First-principles data

## thermal ALD of RuSi on Ru/Si-terminated CsCl-type RuSi(110) from Ru(Me-amd)2(CO)2, then SiH3N(CH3)2, doses: 10 Pa for 2 s then 100 Pa for 10 s, with 5 s purges, Me-amd: N,N'-dimethylacetamidinate
a mean-field microkinetic model on RPBE//rev-vdW-DF2 (worse than guessing on published processes) results
remark: this model missed its lab check; growth from the precursor alone may be false; the model has no sink for the precursor's carbon, so any that stays limits growth; no growth of RuSi, with solid C favoured; that may be false, as this functional puts deposition too far uphill
net growth per cycle (GPC) of Ru at 100 °C: 0.00 atoms/nm²
net growth per cycle (GPC) of Si at 100 °C: 0.00 atoms/nm²

## hydrolysis of the Si-Si bond in SiF$_{3}$-SiH$_{3}$ (a cluster model of silicon) in aqueous solution, 3 further explicit waters, in pure water, associative path
ωB97M-V/SMD//B3LYP-D4 results
remark: this method missed its lab check
complexation free energy at 25 °C (reactant complex minus separated reactants): 20.5 kJ mol⁻¹
activation free energy ΔG‡ from the isolated reactants to TS1 at 25 °C (H transfer with formation of the Si-O bond): 48.4 kJ mol⁻¹
ΔG(separated reactants → intermediate adduct) at 25 °C: 19.4 kJ mol⁻¹
Gibbs free energy of TS2 (Si–Si cleavage with 3 H transfers) relative to the separated reactants at 25 °C: 99.2 kJ mol⁻¹
ΔG of the product complex vs. separated reactants (25 °C): -90.9 kJ mol⁻¹

## monoclinic ZrO$_{2}$ (P2$_{1}$/c), Re-for-Zr substitution, net spin 1 μB at charge -4 and 0 μB at charge -5
DFT (r2SCAN) results
remark: one charge is never the lowest (negative U); the host also self-traps holes; such energies were too low in their lab check
vertical luminescence energy for valence-band hole capture, initial defect charge -5: 3.38 eV

## Cu (Fm$\bar{3}$m), [1$\bar{1}$2] step on the (110) surface, unreconstructed, one layer high
LDA on rescaled PBEsol geometries results
remark: the same calculation in r2SCAN+rVV10 missed its lab check
isolated-ledge energy per unit length extrapolated from vicinal surfaces with 4.1–12.4 Å wide terraces: 41.2 meV/Å

## amorphous indium gallium oxide with an atomic In:Ga ratio of 1:1, O atom (of a hydroxyl; neighbours In at 2.18 Å (which has 6 O), In at 2.19 Å (6 O); H at 0.981 Å; 0.98 Å from the defect) at interstitial H (charge +1; as a hydroxyl; nearest metals In at 2.7 Å, In at 2.7 Å, In at 2.7 Å, Ga at 3.0 Å and In at 3.3 Å)
HSE06 on r2SCAN geometries results
remark: such values missed their lab check; a learned potential made the glass
¹⁷O NMR quadrupolar coupling parameter C_Q: -5.04 MHz
asymmetry parameter of the nuclear quadrupole interaction: 0.70

## Ta(CH$_{3}$O)$_{3}$(NH)* → Ta(CH$_{3}$O)$_{3}$* + NH* on the N-terminated ε-TaN(10$\bar{1}$1) surface
harmonic transition-state theory on r2SCAN+rVV10//rev-vdW-DF2 results
remark: the same calculation in rev-vdW-DF2 missed its lab check on barriers; the saddle has no imaginary mode on a rigid slab
log₁₀ of the forward rate constant k$_{f}$ (s⁻¹) at 200 °C: 7.4
log₁₀ of the forward rate constant k$_{f}$ (s⁻¹) at 300 °C: 8.4
log₁₀ of the forward rate constant k$_{f}$ (s⁻¹) at 400 °C: 9.2
lg(k$_{rev}$/s⁻¹) at 300 °C, site-normalised, unit coverages: 7.4

## polar orthorhombic Hf$_{0.5}$Zr$_{0.5}$O$_{2}$ (space group 29) with a cation-site C fraction of 3.12%, stress-free, one quasi-random Zr16Hf15CO64 cell, uniform polarization reversal through the tetragonal structure
r2SCAN+rVV10 results
remark: the tetragonal structure is distorted
volume per cation site at the transition state: 33.48 Å³
computed bandgap energy (at the transition state): 4.7 eV

## gaseous Ge(OMe)4
PBE0-D3(BJ) results
r(Ge-O) between the central atom and the ligand: 1.749 angstrom
q(Ge) of the central atom, IAO: 1.67 e
Bader partial charge on the Ge centre: 2.49 e

## dissociation of an isolated CF$_{3}$CH$_{2}$CHF$_{2}$ molecule into CHF$_{2}$CHCF$_{3}$ and H⁻ upon capture of a free electron, parent molecule: 1,1,1,3,3-pentafluoropropane
CCSD(T)//ωB97X-D3(BJ) results
remark: not checked against measurements
0 K thermochemical threshold energy: 3.75 eV

## pair of neutral I and Xe atoms in vacuum, lowest electronic state found, spin-unrestricted
scalar-relativistic r2SCAN results
⟨S^2⟩ at 0.8 Å separation: 8.75
⟨S^2⟩ at 0.9 Å separation: 1.56
⟨S^2⟩ at 1 Å separation: 0.75
⟨S^2⟩ at 1.1 Å separation: 0.75
⟨S^2⟩ at 1.2 Å separation: 0.75
⟨S^2⟩ at 1.3 Å separation: 0.75

## a-InGaZnO$_{4}$ at a low density of 5.53 g/cm³, In atom (with a share of the trapped electrons; neighbours O at 2.15, 2.22, 2.32 and 2.33 Å; nearest metal In at 2.92 Å; 2.92 Å from the defect) at interstitial H (charge -1; as a hydroxyl; nearest metals In at 2.5 Å, In at 2.7 Å, Zn at 2.7 Å, In at 2.7 Å and In at 2.9 Å)
DFT (r2SCAN) results
remark: not checked against measurements; a learned potential made the glass; metals trap two of the electrons, and in HSE06 such forms are almost never as stable as charge +1; includes a lasting rearrangement of the glass; without the cell's charged background, about 0.2 eV higher per unit of positive charge; with the core hole its sign may differ
In 1s binding energy shift in the initial-state approximation, relative to the In mean in the pristine film: 0.32 eV
initial-state indium 1s core-electron binding energy minus that of the same atom without the defect: -0.03 eV

## (Al, Mo) co-doped rutile TiO$_{2}$ with 2 Al and 1 Mo on Ti sites in 8 formula units, lowest arrangement found, stress-free, space group Imm2, the ideal rutile cell's axes a ≤ b
DFT (LDA) results
remark: not checked against measurements
lattice constant a: 4.523 angstrom
b lattice parameter: 4.523 angstrom
c-axis lattice constant: 2.907 angstrom
formula unit volume V$_{fu}$: 29.74 Å³
greatest deviation of any interaxial angle from 90°: 1.1 degrees

## substitutional Si on the Al site at the 180° domain wall lying in the (10$\bar{1}$0) plane of wurtzite AlN, the zigzag inversion boundary IDB*, at -2% biaxial strain across the polar axis, charge +1, one defect per 92 Å² of wall
HSE06 on r2SCAN+rVV10 geometries results
remark: not checked against measurements; uncorrected for its images' field, which can attract the wall
binding energy of the defect to the domain wall, positive for attraction: 0.112 eV
defect energy offset between the two domains, magnitude: 0.000 eV

## Nb$_{2}$SnC MAX phase
RPBE results
remark: not checked against measurements
combined area of the spin-up and spin-down Fermi surfaces: 26.9 Å⁻²
Fermi velocity averaged over the Fermi surface: 6.73 ×10⁵ m/s
N(E$_{F}$): 0.447 states/(eV atom)

## non-polar orthorhombic HfO$_{2}$ (space group Pbcn) doped with 6.25 cat.% Bi and charge-balanced by oxygen vacancies on 1.56% of oxygen sites, stress-free, one quasi-random Hf30Bi2O63 cell
r2SCAN+rVV10 results
effective coordination number of Bi: 5.4
average bond length of Bi: 2.283 angstrom
effective coordination number of Hf: 5.8
average bond length of Hf: 2.083 angstrom
effective coordination number of O: 2.9
average bond length of O: 2.089 angstrom

## gas-phase dissociation Ir(hfac)(cod) → Ir(cod) + hfac, cod: 1,5-cyclooctadiene, hfac: hexafluoroacetylacetonato
PBE0-D3(BJ)//ωB97X-D3(BJ) results
remark: not checked against measurements
bond dissociation energy D_0: 5.39 eV

## O in hcp Ti at the symmetric tilt grain boundary with boundary plane (10$\bar{1}$1) and rotation axis [1$\bar{2}$10], one solute atom per 0.78 nm²
RPBE results
remark: the same calculation in r2SCAN missed its lab check
minimum segregation energy over all sites, relative to an interstitial site in bulk Ti (negative if bound): -0.04 eV

## Ga DB (As_2O back-bonded) near Al$_{2}$O$_{3}$/In$_{0.5}$Ga$_{0.5}$As(001) with cation termination, 0.5 Å into the In0.5Ga0.5As from interface 2, the lower cation-terminated (001) face of In0.5Ga0.5As against Al2O3, total charge +1, reaction: Ga-H + H on an anion → bare Ga + H2
DFT (r2SCAN) results
remark: one path at one site in one model; not checked against measurements
initial-state energy relative to an isolated neutral dangling bond, gas-phase H$_{2}$ and a hole at the valence-band maximum of In$_{0.5}$Ga$_{0.5}$As: -1.37 eV
relative TS energy (reference: neutral dangling bond alone + H$_{2}$ gas + hole at E$_{v}$ of In$_{0.5}$Ga$_{0.5}$As): -0.58 eV
FS energy vs. bare neutral DB, H$_{2}$(g) and a hole at the In$_{0.5}$Ga$_{0.5}$As VB edge: -0.86 eV

## wurtzite AlN with Ca on 16.7% of the cation sites and Si on 16.7% of the cation sites, (0001) film at -1% biaxial strain, one quasi-random Al32Ca8Si8N48 cell, single domain
DFT (LDA) results
remark: not checked against measurements; functionals disagree widely
e33: 1.14 C/m2

## N on O's site in amorphous In-Ga-Zn oxide (In:Ga:Zn = 3:2:1), mean over sites
HSE06 (relaxed in HSE06) results
remark: a learned potential made the glass; not checked against measurements, and a related check on crystals missed
effective correlation energy U_eff: 0.02 eV

## electron-induced fragmentation of a free SiCl$_{3}$(NSi$_{2}$H$_{6}$) molecule into SiCl$_{3}$ + NSi$_{2}$H$_{6}$⁺ + 2e⁻ with the ion in a rearranged structure
ωB97M-V//ωB97X-D3(BJ) results
remark: not checked against measurements
0 K thermochemical threshold energy: 10.74 eV

## an adlayer of CH3 on Si-terminated ZrSi2(021) (axes c < a < b), 0.92 nm² cell
rev-vdW-DF2 results
φ (coverage 1.1 nm⁻²): 4.58 eV
layer-averaged Bader charge of the adsorbates at a surface density of 1.1 nm⁻²: -0.67 e
φ (coverage 2.2 nm⁻²): 4.22 eV
layer-averaged Bader charge of the adsorbates at a surface density of 2.2 nm⁻²: -0.68 e
φ (coverage 3.3 nm⁻²): 3.87 eV
layer-averaged Bader charge of the adsorbates at a surface density of 3.3 nm⁻²: -0.68 e

## pair of neutral F and Zr atoms in vacuum, lowest electronic state found, relative to the separate atoms
scalar-relativistic r2SCAN results
remark: not checked against measurements
potential energy of interaction with the atoms 0.45 Å apart: 996.8 eV
potential energy of interaction with the atoms 0.5 Å apart: 744.3 eV
potential energy of interaction with the atoms 0.6 Å apart: 424.2 eV
potential energy of interaction with the atoms 0.7 Å apart: 239.7 eV

## pair of neutral Ge and Hf atoms in vacuum, lowest electronic state found, classical scattering by the repulsive part of the potential, by centre-of-mass energy
scalar-relativistic r2SCAN results
remark: not checked against measurements
transport cross-section σ$_{tr}$ at E = 100 eV: 4.54 Å²
transport cross-section σ$_{tr}$ at E = 300 eV: 2.91 Å²
transport cross-section σ$_{tr}$ at E = 1000 eV: 1.65 Å²
transport cross-section σ$_{tr}$ at E = 3000 eV: 0.927 Å²